DFT results

| compound | symmetry | system | method | remark | thermopower at 900 K for a doping level of 1e+18 cm⁻³ [μV/K] | thermopower at 900 K for a doping level of 1e+19 cm⁻³ [μV/K] | thermopower at 900 K for a doping level of 1e+20 cm⁻³ [μV/K] | thermopower at 900 K for a doping level of 1e+21 cm⁻³ [μV/K] |
|---|---|---|---|---|---|---|---|---|
| BeCdSi2P4 | I-4 | holes | HSE06 with spin–orbit coupling | - | 725 | 527 | 334 | 168 |
| Ba₂ZnAsN | P2₁/m | hole carriers | r²SCAN with spin–orbit coupling | The undoped crystal's own electrons and holes change the coefficient by 10 μV/K or more up to 10¹⁸ per cm³ at 900 K, and the second set's often at heavier doping and lower temperature too. Those values hang on the gap, and on giving electrons and holes the same relaxation time. r2SCAN usually makes a gap too narrow. HSE06 gives these bands a gap of 1.31 eV | 394 | 405 | 213 | 51 |